amorphous In-Ga-Zn oxide (In:Ga:Zn = 10:1:1), In atom (bonded to 6 O; to 5 O without the defect; 3.16 Å from the defect) at interstitial H (charge -1; as a hydroxyl; nearest metals Ga at 2.7 Å, Zn at 2.7 Å, In at 2.8 Å, In at 3.0 Å and In at 3.2 Å); HSE06 on r2SCAN geometries (remark: such values missed their lab check, which had only other elements; a learned potential made the glass; it may ionize in a larger cell; metals trap two of the electrons, and in HSE06 such forms are almost never as stable as charge +1; includes a lasting rearrangement of the glass); quadrupole coupling C_Q of ¹¹⁵In: 233 MHz
amorphous In-Zn oxide (In:Zn = 1:1), In atom (bonded to 6 O at 2.07 to 2.33 Å), defect-free, quenched sample 5; LAK on r2SCAN geometries (remark: such values missed their lab check, which had only other elements; a learned potential made the glass); quadrupole coupling C_Q of ¹¹⁵In: -212 MHz
a-InZnO (In:Zn = 1:2), In atom (bonded to 5 O; 3.73 Å from the defect) at an O vacancy (charge +2; the missing O was bonded to 2 In and 2 Zn; nearest metals Zn at 2.1 Å, Zn at 2.3 Å, In at 2.4 Å, In at 2.4 Å and Zn at 2.8 Å); DFT (r2SCAN) (remark: such values missed their lab check, which had only other elements; a learned potential made the glass; includes a lasting rearrangement of the glass); quadrupole coupling C_Q of ¹¹⁵In: -150 MHz; field-gradient asymmetry η: 0.58
non-crystalline In–Ga–Zn oxide with [In]:[Ga]:[Zn] = 2:3:1, In atom (with a share of the trapped electrons; neighbours O at 2.11, 2.17 and 2.20 Å; nearest metal In at 2.98 Å; 2.42 Å from the defect) at interstitial H (charge -1; as a hydroxyl; nearest metals Zn at 2.2 Å, In at 2.4 Å, In at 2.6 Å, In at 2.8 Å and Ga at 3.3 Å); LAK on r2SCAN geometries (remark: such values missed their lab check, which had only other elements; a learned potential made the glass; metals trap two of the electrons, and in HSE06 such forms are almost never as stable as charge +1); quadrupole coupling C_Q of ¹¹⁵In: -364 MHz; field-gradient asymmetry η: 0.27
amorphous In-Zn oxide (In:Zn = 2:1), In atom (bonded to 5 O at 2.06 to 2.24 Å), defect-free, quenched sample 3; LAK on r2SCAN geometries (remark: such values missed their lab check, which had only other elements; a learned potential made the glass; the sign means little, as η is near 1); quadrupole coupling C_Q of ¹¹⁵In: 95 MHz
non-crystalline In–Ga–Zn oxide with [In]:[Ga]:[Zn] = 5:1:3, In atom (bonded to 6 O at 2.16 to 2.30 Å), pristine, quenched model 6; LAK on r2SCAN geometries (remark: such values missed their lab check, which had only other elements; a learned potential made the glass); quadrupole coupling C_Q of ¹¹⁵In: -145 MHz
a-InGaO (In:Ga = 3:1), In atom (bonded to 6 O; 2.55 Å from the defect) at interstitial H (charge -1; as a hydroxyl; nearest metals In at 2.5 Å, In at 2.5 Å, In at 2.8 Å, In at 3.0 Å and In at 3.3 Å); HSE06 on r2SCAN geometries (remark: such values missed their lab check, which had only other elements; a learned potential made the glass; it may ionize in a larger cell; metals trap two of the electrons, and in HSE06 such forms are almost never as stable as charge +1; includes a lasting rearrangement of the glass; the sign means little, as η is near 1); quadrupole coupling C_Q of ¹¹⁵In: -200 MHz
a-InZnO (In:Zn = 5:1), In atom (bonded to 5 O; 3.68 Å from the defect) at interstitial H (charge +1; as a hydroxyl; nearest metals Zn at 2.4 Å, In at 2.6 Å, In at 2.7 Å, In at 2.8 Å and Zn at 2.8 Å); LAK on r2SCAN geometries (remark: such values missed their lab check, which had only other elements; a learned potential made the glass); quadrupole coupling C_Q of ¹¹⁵In: 210 MHz
a-InGaO (In:Ga = 1:1), In atom (bonded to 4 O; to 5 O without the defect; 3.68 Å from the defect) at an O vacancy (charge +2; the missing O was bonded to 1 In and 2 Ga; nearest metals In at 2.4 Å, Ga at 2.9 Å, In at 3.3 Å, Ga at 3.4 Å and Ga at 3.5 Å); DFT (r2SCAN) (remark: such values missed their lab check, which had only other elements; a learned potential made the glass; includes a lasting rearrangement of the glass; the sign means little, as η is near 1); quadrupole coupling C_Q of ¹¹⁵In: 256 MHz; field-gradient asymmetry η: 0.94
non-crystalline In–Ga–Zn oxide with [In]:[Ga]:[Zn] = 2:1:2, In atom (bonded to 5 O; to 6 O without the defect; 2.69 Å from the defect) at an O vacancy (charge +2; the missing O was bonded to 2 In, 1 Ga and 1 Zn; nearest metals Zn at 2.0 Å, Ga at 2.5 Å, In at 2.6 Å, In at 2.7 Å and Ga at 2.8 Å); LAK on r2SCAN geometries (remark: such values missed their lab check, which had only other elements; a learned potential made the glass); quadrupole coupling C_Q of ¹¹⁵In: -203 MHz
non-crystalline In–Ga–Zn oxide with [In]:[Ga]:[Zn] = 2:1:1, In atom (bonded to 6 O; to 5 O without the defect; 3.45 Å from the defect) at interstitial H (charge +1; as a hydroxyl; nearest metals Zn at 2.6 Å, In at 2.7 Å, In at 3.0 Å, In at 3.0 Å and In at 3.0 Å); HSE06 on r2SCAN geometries (remark: such values missed their lab check, which had only other elements; a learned potential made the glass; includes a lasting rearrangement of the glass); quadrupole coupling C_Q of ¹¹⁵In: 204 MHz
non-crystalline In–Ga–Zn oxide with [In]:[Ga]:[Zn] = 2:1:3, In atom (neighbours O at 2.04, 2.15, 2.22 and 2.24 Å; H at 1.78 Å; nearest metal Ga at 3.07 Å; 1.78 Å from the defect) at an O vacancy holding one H (charge -1; as H on metal; the missing O was bonded to 2 In and 1 Ga; nearest metals In at 1.9 Å, Ga at 1.9 Å, In at 2.4 Å, Zn at 2.6 Å and Zn at 3.3 Å); LAK on r2SCAN geometries (remark: such values missed their lab check, which had only other elements; a learned potential made the glass; it may ionize in a larger cell; metals trap two of the electrons, and in HSE06 such forms are almost never as stable as charge +1; the sign means little, as η is near 1); quadrupole coupling C_Q of ¹¹⁵In: -267 MHz; field-gradient asymmetry η: 0.96